Simulation summary

## ordered Zr0.25Ti0.75Sb0.5P0.5 (P3m1)
r2SCAN meta-GGA results
position of the reflectivity dip: 530 nm
reflectance R(λ_dip): 45 %

## Ra2AmOsO6 (Fm-3m)
r2SCAN meta-GGA results
position of the reflectivity dip: 610 nm
reflectance R(λ_dip): 10 %

## PtCuGa4 (P4/mmm)
r2SCAN meta-GGA results
position of the reflectivity dip: 460 nm
reflectance R(λ_dip): 55 %

## CrIr3 (Pm-3m)
r2SCAN meta-GGA results
position of the reflectivity dip: 660 nm
reflectance R(λ_dip): 58 %